Computed values

[r²SCAN] KCu3O10As2 in C2/m, #12: shear modulus = 18.9 GPa, Young's modulus = 50.6 GPa, Poisson ratio = 0.33, density = 4.25 g/cm³, hydrostatic bulk modulus = 47.4 GPa, universal anisotropy index = 5.6
[r²SCAN] InBa in I4/mmm, #139: shear modulus = 13.7 GPa, Young's modulus = 35.0 GPa, Poisson ratio = 0.28, density = 5.58 g/cm³, hydrostatic bulk modulus = 25.9 GPa, universal anisotropy index = 0.20
[r²SCAN] YMg11In in C2/m: shear modulus = 32.1 GPa, Young's modulus = 77.1 GPa, Poisson ratio = 0.20, density = 2.58 g/cm³, hydrostatic bulk modulus = 43.1 GPa, universal anisotropy index = 0.11
[r²SCAN] Sc2SbSe in Pmma, #51: shear modulus = 47.5 GPa, Young's modulus = 118 GPa, Poisson ratio = 0.24, density = 5.11 g/cm³, hydrostatic bulk modulus = 75.0 GPa, universal anisotropy index = 0.41
[r²SCAN] RuPt in P4/nmm: shear modulus = 146 GPa, Young's modulus = 377 GPa, Poisson ratio = 0.29, density = 17.1 g/cm³, hydrostatic bulk modulus = 298 GPa, universal anisotropy index = 0.34
[r2SCAN+U] Bi2FeInO6 in R3: shear modulus = 35.8 GPa, Young's modulus = 96.0 GPa, Poisson ratio = 0.34, density = 8.39 g/cm³, hydrostatic bulk modulus = 94.5 GPa, universal anisotropy index = 2.4
[r²SCAN] Cu6PtPd2 in C2/m, #12: shear modulus = 52.0 GPa, Young's modulus = 142 GPa, Poisson ratio = 0.37, density = 11.4 g/cm³, hydrostatic bulk modulus = 179 GPa, universal anisotropy index = 1.7
[r²SCAN] W2PuNaO8 in I-4, #82: shear modulus = 29.3 GPa, Young's modulus = 77.8 GPa, Poisson ratio = 0.33, density = 7.93 g/cm³, hydrostatic bulk modulus = 75.3 GPa, universal anisotropy index = 1.2
[r²SCAN] CoNbB2 in Pnma, #62: shear modulus = 184 GPa, Young's modulus = 452 GPa, Poisson ratio = 0.23, density = 7.51 g/cm³, hydrostatic bulk modulus = 276 GPa, universal anisotropy index = 0.21
[r²SCAN] In2La5Ge in Pbam, #55: shear modulus = 21.3 GPa, Young's modulus = 54.8 GPa, Poisson ratio = 0.29, density = 6.50 g/cm³, hydrostatic bulk modulus = 40.6 GPa, universal anisotropy index = 0.76
[r²SCAN] Zn2CuPt3Mg3 in P-62m, #189: shear modulus = 54.5 GPa, Young's modulus = 144 GPa, Poisson ratio = 0.32, density = 10.6 g/cm³, hydrostatic bulk modulus = 136 GPa, universal anisotropy index = 0.50
[r²SCAN] Zn4CuRu in C2/m, #12: shear modulus = 52.3 GPa, Young's modulus = 140 GPa, Poisson ratio = 0.34, density = 8.93 g/cm³, hydrostatic bulk modulus = 145 GPa, universal anisotropy index = 2.8